Calculated properties

Calculations on the second transition state of Ga-N bond rupture in the wet etching of GaN by aqueous HF₂⁻ (cluster model Ga(OH)₂(H₂O)-NHGa(OH)₂(H₂O)) (3 further explicit waters, etchant at 1 mol/L, a path on which the metal first binds the new group; at this point: Ga-F forms and 2 H transfers) with B3LYP-D4/C-PCM yield a Ga–N distance to the leaving group of 1.960 Å, a magnitude of the imaginary wavenumber of 106 1/cm, a length of the partially formed Ga-F bond of 2.547 Å and a ∠(forming bond, bond to LG) of 80 °.